| crystal | system | theory | remark | result |
|---|---|---|---|---|
| polar o-phase (Pca21) HfO2 (110) film with 3 layers of metal ions and vacuum on both sides | polar axis [001], no adsorbates | PBEsol on r2SCAN+rVV10 geometries | not checked against measurements; it may have no barrier to the lower form; only metastable | E_surf (mean of both faces) 1.9 J/m²; total energy relative to the bulk m-phase (P21/c) 1503.4 meV per cation; magnitude of the vacuum-level step across the film 0.01 eV |
| a free-standing (001) film of 6 cation layers cut from polar orthorhombic (Pca21) ZrO2 | polar axis c, at -3% biaxial strain, with 1 × (OH⁻ added on the positive face and H⁺ added on the negative face) per 25 Å² cell | r2SCAN+rVV10 | not checked against measurements | E_surf (mean of both faces, relative to the equally strained crystal and free H2O at 0 K) 1.4 J/m²; energy relative to the bulk monoclinic (P21/c) phase without strain and free H2O at 0 K 499.1 meV per cation; excess energy of the equally strained parent bulk over the zero-strain bulk monoclinic polymorph (P21/c) 128.3 meV per cation |
| unsupported (001) nanosheet comprising 4 cationic layers of orthorhombic Pbcn-Hf0.5Zr0.5O2 | bare slab with cations ordered in alternating Hf and Zr planes, Miller indices for a 5.0 × 5.7 × 5.2 Å cell | r2SCAN on r2SCAN+rVV10 geometries | not checked against measurements | E_surf (mean of both faces) 1.7 J/m²; total energy relative to the bulk m-phase (P21/c) 857.0 meV per cation; parent-crystal ΔE vs. bulk monoclinic (P21/c) 107.5 meV per cation; magnitude of the vacuum-level step across the film 0.00 eV |